Simulation summary

| Crystal | Space group | System | Method | Remark | Result |
|---|---|---|---|---|---|
| Ba4Zr3TiO12 | P4/mmm | at 2 GPa | AM05 | doubtful | hole mass (harmonic mean over directions) 1.433 m_e |
| NiTa2O6 | Cmmm | - | mBJ | not the ground state; doubtful | hole mass (harmonic mean over directions) 4.044 m_e |
| C4H4GaI3N2 | P-1 | -2.4% biaxial strain in the (010) plane | rVV10 | doubtful | hole mass (harmonic mean over directions) 1.444 m_e |
| orthorhombic-I HfO2 | Pbca | +3% shear strain between [001] and [010] | GGA-PBEsol | - | hole mass (harmonic mean over directions) 2.120 m_e; energy relative to the unstrained cell 4.196 meV/atom; shear stress 4.081 GPa |